amorphous phase of InGaZnO4 (3 K/ps quench), Ga atom (with a share of the trapped electrons; neighbours O at 1.85, 1.89 and 1.91 Å; nearest metal Ga at 2.57 Å; 1.72 Å from the defect) at an O vacancy (charge 0; the missing O was bonded to 1 In and 2 Ga; nearest metals Ga at 1.5 Å, Ga at 1.7 Å, In at 2.4 Å, In at 3.2 Å and Ga at 3.6 Å) / LAK ΔSCF on r²SCAN geometries (remark: not checked against measurements; a learned potential made the glass) / core-electron binding energy shift ΔCEBE of Ga 2p from the Ga mean in the defect-free film -0.20 eV